Simulation summary

Compound & Space group & Case & Theory & Remark & Result \\
\hline
YNbSi & P4/nmm & (100) face, 9.9-Å-thick slab & HSE06 hybrid DFT & doubtful: it includes the strain energy of another functional's geometry & surface energy 1.91 J/m² \\
Ag$_4$Zn & C2/m & - & r2SCAN meta-GGA & - & lattice parameter a 9.017 angstrom; cell length b 4.074 angstrom; c-axis lattice parameter 6.389 angstrom \\
CdGe$_2$O$_5$ & P-1 & - & r2SCAN meta-GGA & - & formation energy from the elements -1.70 eV atom⁻¹ \\
TaVO$_5$ & Pnma & As$_\text{O}$ (site 1 of 4), 1/20 substitution & B3PW91 & doubtful: differences from other cells or methods may come from unequal k-meshes, smearings or other settings & theoretical largest eigenvalue gap in the neighborhood of the Fermi level 1.375 eV; total spin magnetic moment of the cell 0.000 μB; maximum local spin moment 0.000 μB \\
Ni$_2$Ge & P6$_3$/mmc & As$_\text{Ni}$ (11-fold site), 1/24 substitution & vdW-DF-cx & - & near-Fermi-level density of states (DOS, window half-width ≈ 0.4 eV) 0.530 states/eV per atom \\
Sn$_4$PtS$_5$Se$_5$ & Cm & two-dimensional (2D) nanosheet, 2L & HSE06+D3(BJ) & - & theoretical minimum direct energy gap 1.668 eV \\
LaVO$_4$ & I4$_1$/a & (001) face, 8.9-Å-thick slab & DFT (PBEsol) & - & ionization potential 6.82 eV \\
Mg$_3$Au$_2$Ag$_2$ & R-3m & (0001) face, 20.1-Å-thick slab & HSE06 hybrid DFT & doubtful: it includes the strain energy of another functional's geometry & surface energy 0.90 J/m² \\
Co$_2$RuNiCu$_3$ & Amm2 & - & SevenNet-0 (machine-learned potential) & - & formation energy from the elements 0.11 eV atom⁻¹ \\
HfSTe & - & two-dimensional (2D) nanosheet & WC & - & near-Fermi-level density of states (DOS, window half-width ≈ 0.4 eV) 0.177 states/eV per atom \\
BaAg$_2$BSe$_4$ & I-42m & (100) face, 17.0-Å-thick slab & DFT-LDA & doubtful: it includes the strain energy of another functional's geometry & surface energy 0.55 J/m² \\
Sc$_4$BBrCl$_4$ & C2/m & neutral Vac$_\text{Sc}$ (next to 2 B, 2 Br and 2 Cl), periodic cell with 30 atoms & HSE12s & - & near-Fermi-level density of states (DOS, window half-width ≈ 0.4 eV) 0.221 states/eV per atom \\
MnVCo$_4$Sn$_6$ & Immm & - & r2SCAN meta-GGA & - & avg. distance from V to its 10 NNs 2.706 angstrom \\
β-LiAlH$_4$ & - & (001) face, 5.2-Å-thick slab & HSEsol & - & ionization potential 7.19 eV \\
La5YAs6 & C2/m & - & r2SCAN meta-GGA & - & lattice parameter a 7.522 angstrom; cell length b 13.03 angstrom; c-axis lattice parameter 7.521 angstrom \\
Ta$_2$NbMo$_2$S$_{10}$ & Cm & - & rVV10 & - & volume 19.3 Å³/atom \\
Co$_2$HfCSi & Cmcm & neutral Hf$_\text{Co}$, vs. pure elements, 30 atoms/cell & DFT (PBEsol) & - & E$_{form}$ 2.12 eV \\
CaLaAsSe & R3m & - & SevenNet-l3i5 (machine-learned potential) & - & C44 31.21 GPa; Poisson's ratio (Voigt–Reuss–Hill average) 0.280; v$_L$ (polycrystal) 4.177 km s⁻¹; isotropic aggregate V$_S$ 2.308 km s⁻¹; Debye temperature from elastic constants 250.9 K \\
Rh$_4$AlGa$_3$Ge$_2$ & Cm & - & r2SCAN meta-GGA & - & near-Fermi-level density of states (DOS, window half-width ≈ 0.4 eV) 0.436 states/eV per atom; ΔH$_{mix}$ relative to Rh$_2$Ga$_2$Ge (P-3m1) and Rh$_2$Al$_2$Ge (P-3m1) -2.049 meV per atom \\
Cu2SnS3 & Cmc21 & - & PBEsol+D3(BJ) & - & theoretical bandgap energy 0.00 eV \\
IrPdGe$_2$ & Pmn2$_1$ & neutral Ge$_\text{Pd}$, vs. pure elements, 32 atoms/cell & r2SCAN meta-GGA & - & E$_{form}$ 2.67 eV \\
Ta$_3$Au & P4/mmm & - & HSE03 & - & near-Fermi-level density of states (DOS, window half-width ≈ 0.2 eV) 0.736 states/eV per atom; avg. Fermi velocity v$_F$ 4.299 10⁵ m/s \\
Cd$_3$Hg$_2$S$_4$Se & I-4m2 & - & PET-MAD-S 1.6+D3(BJ) (machine-learned potential) & - & polycrystalline shear modulus in the Voigt-Reuss-Hill approximation 13.23 GPa; VRH Young's modulus 36.90 GPa; C11 81.42 GPa; C12 39.81 GPa; C13 53.77 GPa; C33 66.84 GPa \\
W$_2$S$_3$Te & C2/m & two-dimensional (2D) nanosheet, 1-layer-thick film & r2SCAN+D3(BJ) & - & cleaving energy 0.46 J/m² \\
Sr$_5$CaO$_6$ & C2/m & - & MACE-MPA-0 (machine-learned potential) & - & volume 17.0 Å³/atom \\
Ga$_4$P$_3$Sb & I-42m & - & r2SCAN meta-GGA & - & lattice parameter a 5.626 angstrom; c-axis lattice parameter 11.20 angstrom \\
2H-TaS$_2$ & - & I$_\text{S}$, 1/16 substitution & HSE06+D3(BJ) & doubtful: it includes the strain energy of another functional's geometry & ΔE$_{sub}$ 0.10 eV \\
CaY$_3$Pt$_8$ & P3m1 & Ir$_\text{Pt}$ (site 2 of 4), 1/24 substitution & r2SCAN meta-GGA & - & near-Fermi-level density of states (DOS, window half-width ≈ 0.4 eV) 0.599 states/eV per atom \\
Y$_5$Bi$_4$Se & I4/m & neutral Vac$_\text{Y}$ (next to 4 Bi and 2 Se), vs. pure elements, 30 atoms/cell & r2SCAN meta-GGA & - & E$_{form}$ 2.38 eV \\
Ga$_3$PSb$_2$ & P3m1 & neutral Vac$_\text{P}$, periodic cell with 24 atoms & DFT (PBEsol) & - & average outward breathing displacement of the defect's nearest neighbours -0.525 angstrom; maximum change in position of a host atom 1.969 angstrom \\
Tl2Se3 & P-1 & As substituting for Se (site 2 of 2), 1 in 18 & DD-RSH-CAM & doubtful & theoretical largest eigenvalue gap in the neighborhood of the Fermi level 0.287 eV; theoretical E$_{gap}$ (HOMO-LUMO) 0.287 eV \\
Ge$_4$RuP$_4$ & P1 & - & HSE06 hybrid DFT & - & lattice parameter a 5.064 angstrom; cell length b 5.758 angstrom; c-axis lattice parameter 6.320 angstrom; ρ 5.297 g/cc; average nearest-neighbor distance 2.335 angstrom; avg. distance from Ge to its 4 NNs 2.377 angstrom \\